Calculated properties

| crystal | case | method | mean distance to the nearest neighbour [Å] | height between the outermost atoms [Å] | shortest distance from Mo to its first shell of neighbours [Å] | longest distance from Mo to its first shell of neighbours [Å] |
|---|---|---|---|---|---|---|
| niobium molybdenum sulfide NbMoS$_{4}$ | isolated sheet, in-plane uniaxial ε = +3%, ⊥ shortest lattice translation, other dimensions kept constant | GGA-PBEsol | 2.419 | 3.083 | 2.410 | 2.422 |